Within PBEsol, bismuth(III) selenide (space group Pnma) (at a pressure of 1.5 GPa) (remark: doubtful) is found to have a hole mass (harmonic mean over directions) of 0.331 m_e. Experimentally, Bi2Se3 (R-3m) at ambient pressure has a hole mass of 0.25 m_e (density-of-states, from transport).

BVO4 (space group I-4) (at a pressure of 6 GPa) was studied in r2SCAN (remark: doubtful), where its hole mass (harmonic mean over directions) equals 2.531 m_e.